{"formula": "monoclinic AlITe", "sg": "C2/m", "xc": "r²SCAN shifted to the HSE06 gap + SOC", "calculated onset above band gap [eV]": 0.49, "onset of direct absorption at 10 per μm [eV]": 3.78, "direct absorption at 589 nm [per μm]": 0.00, "efficiency of an ideal solar cell 0.5 μm thick by direct absorption [%]": 7.3}
{"formula": "tetragonal ordered InBr0.2Cl0.8", "sg": "I4/m", "xc": "r²SCAN+rVV10 shifted to the HSE06 gap", "calculated onset above band gap [eV]": 0.02, "onset of direct absorption at 10 per μm [eV]": 2.87, "direct absorption at 589 nm [per μm]": 4.6, "efficiency of an ideal solar cell 0.5 μm thick by direct absorption [%]": 26.7}
{"formula": "orthorhombic ordered InAs0.25P0.75", "sg": "Amm2", "xc": "r²SCAN+rVV10 shifted to the HSE06 gap", "calculated onset above band gap [eV]": 0.07, "onset of direct absorption at 10 per μm [eV]": 2.50, "direct absorption at 589 nm [per μm]": 6.0, "efficiency of an ideal solar cell 0.5 μm thick by direct absorption [%]": 30.1}
{"formula": "RbTl2InBr4", "sg": "P2/m", "xc": "r²SCAN+rVV10 shifted to the HSE06 gap", "calculated onset above band gap [eV]": 0.07, "onset of direct absorption at 10 per μm [eV]": 3.40, "direct absorption at 589 nm [per μm]": 0.00, "efficiency of an ideal solar cell 0.5 μm thick by direct absorption [%]": 10.2}
{"formula": "rhombohedral cesium lithium phosphide CsLi2P", "sg": "R-3m", "xc": "r²SCAN+rVV10 shifted to the HSE06 gap", "calculated onset above band gap [eV]": 0.56, "onset of direct absorption at 10 per μm [eV]": 2.63, "direct absorption at 589 nm [per μm]": 4.1, "efficiency of an ideal solar cell 0.5 μm thick by direct absorption [%]": 20.9}
{"formula": "monoclinic potassium iridium oxide K4IrO4", "sg": "C2/m", "xc": "r²SCAN shifted to the HSE06 gap", "calculated onset above band gap [eV]": 0.09, "onset of direct absorption at 10 per μm [eV]": 4.09, "direct absorption at 589 nm [per μm]": 0.00, "efficiency of an ideal solar cell 0.5 μm thick by direct absorption [%]": 4.5}
{"formula": "Rb2UI4Br2", "sg": "C2/m", "xc": "r²SCAN+U shifted to the HSE06 gap", "calculated onset above band gap [eV]": 0.13, "onset of direct absorption at 10 per μm [eV]": 4.17, "direct absorption at 589 nm [per μm]": 0.00, "efficiency of an ideal solar cell 0.5 μm thick by direct absorption [%]": 7.0}
{"formula": "monoclinic lanthanum palladium scandium oxide La2PdScO6", "sg": "C2/m", "xc": "r²SCAN shifted to the HSE06 gap", "calculated onset above band gap [eV]": 0.15, "onset of direct absorption at 10 per μm [eV]": 2.60, "direct absorption at 589 nm [per μm]": 0.00, "efficiency of an ideal solar cell 0.5 μm thick by direct absorption [%]": 9.2}